Simulation summary

r2SCAN meta-GGA gives a neutral N interstitial in La2ScTe2S2 (I4/mmm) (35-atom cell) a largest host-atom relaxation distance of 1.880 Å.

r2SCAN meta-GGA predicts that a neutral H interstitial in Zn3Se2Te (P3m1) (48-atom cell) has a largest host-atom relaxation distance of 0.324 Å.

r2SCAN meta-GGA gives neutral Ge(i) in ordered Si0.5Ge0.4Sn0.1 (#8) (30-site supercell) a largest host-atom relaxation distance of 0.180 Å.

DFT (PBEsol) predicts that neutral H(i) in AcMoGeO6 (#149) (27-site supercell) has a largest host-atom relaxation distance of 0.416 Å.

r2SCAN meta-GGA predicts that neutral As(i) in Ta3As (#1) (32-site supercell) (remark: doubtful: a label or description may not fit the structure that was computed) has a largest host-atom relaxation distance of 2.923 Å.

r2SCAN meta-GGA gives neutral V(Pd) (12-fold site) in CaLaPd5As2 (#123) (36-site supercell) a largest host-atom relaxation distance of 0.558 Å.

r2SCAN meta-GGA predicts that neutral H(i) in Ta4CN (#12) (36-site supercell) has a largest host-atom relaxation distance of 0.070 Å.

r2SCAN meta-GGA predicts that neutral H(i) in Ga6NP2As3 (#5) (36-site supercell) has a largest host-atom relaxation distance of 0.835 Å.

r2SCAN meta-GGA predicts that neutral H(i) in CoPdGe4 (#166) (24-site supercell) has a largest host-atom relaxation distance of 0.294 Å.

DFT (PBEsol) gives a neutral C interstitial in CrIrPt2 (P4/mmm) (32-atom cell) a largest host-atom relaxation distance of 0.133 Å.

r2SCAN meta-GGA gives neutral Se(i) in ordered Hf0.5Ti0.5Se2 (#74) (24-site supercell) a largest host-atom relaxation distance of 0.136 Å.

r2SCAN meta-GGA gives a neutral H interstitial in CsLaPbF6 (P3) (27-atom cell) a largest host-atom relaxation distance of 0.653 Å.

r2SCAN meta-GGA predicts that neutral H(i) in Sr2Zn4GeSi3 (#115) (30-site supercell) has a largest host-atom relaxation distance of 0.355 Å.

DFT (PBEsol) gives a neutral O vacancy (6-fold site) in Ba2EuNbO6 (I4/m) (30-atom cell) a largest host-atom relaxation distance of 0.420 Å.

r2SCAN meta-GGA gives neutral He(i) in NaO (#194) (32-site supercell) a largest host-atom relaxation distance of 0.065 Å.

r2SCAN meta-GGA gives neutral H(i) in ordered Mg0.5Hg0.5Se (#11) (32-site supercell) a largest host-atom relaxation distance of 0.433 Å.

r2SCAN meta-GGA predicts that neutral F(i) in Cs2As3 (#69) (30-site supercell) has a largest host-atom relaxation distance of 0.317 Å.

r2SCAN meta-GGA predicts that neutral V(P) (site 5 of 6) in GaAl4B3P8 (#8) (32-site supercell) has a largest host-atom relaxation distance of 0.514 Å.

r2SCAN meta-GGA predicts that neutral V(Ca) (10-fold site) in anti-K2NiF4-type Ca4Bi2O (35-site supercell) has a largest host-atom relaxation distance of 0.352 Å.

r2SCAN meta-GGA gives neutral As(i) in Ga3AsSb2 (#25) (24-site supercell) a largest host-atom relaxation distance of 1.346 Å.

r2SCAN meta-GGA gives a neutral B interstitial in NbCrN (P4/nmm) (24-atom cell) a largest host-atom relaxation distance of 0.331 Å.

r2SCAN meta-GGA gives neutral Li(i) in galena (PbS) (32-site supercell) a largest host-atom relaxation distance of 0.324 Å.

r2SCAN meta-GGA gives neutral In(i) in In2NP (#25) (24-site supercell) a largest host-atom relaxation distance of 1.838 Å.

r2SCAN meta-GGA gives neutral Na(i) in MgZn2-type KNa2 (36-site supercell) a largest host-atom relaxation distance of 0.748 Å.

r2SCAN meta-GGA predicts that a neutral Pd interstitial in Rb2PdSe2 (Immm) (35-atom cell) has a largest host-atom relaxation distance of 0.697 Å.

r2SCAN meta-GGA predicts that a neutral Ca interstitial in Na3Ca2BiO6 (Fddd) (24-atom cell) has a largest host-atom relaxation distance of 3.165 Å.

r2SCAN meta-GGA gives neutral Cu(i) in SrCu2Al3 (#63) (24-site supercell) a largest host-atom relaxation distance of 0.491 Å.

r2SCAN meta-GGA gives a neutral Se interstitial in Cd4HgZnSe6 (P3m1) (48-atom cell) a largest host-atom relaxation distance of 1.132 Å.

r2SCAN meta-GGA gives neutral V(Al) (site 1 of 4) in ScInAl2N4 (#156) (48-site supercell) (remark: doubtful: the cell, or its vacuum, may be too small for this result) a largest host-atom relaxation distance of 1.585 Å.

r2SCAN meta-GGA gives a neutral C interstitial in In3Te (R-3m) (28-atom cell) a largest host-atom relaxation distance of 0.823 Å.

DFT (PBEsol) predicts that neutral H(i) in In13Bi3 (#38) (32-site supercell) has a largest host-atom relaxation distance of 0.429 Å.

r2SCAN meta-GGA gives neutral H(i) in Cd5HgSSe5 (#146) (24-site supercell) a largest host-atom relaxation distance of 0.586 Å.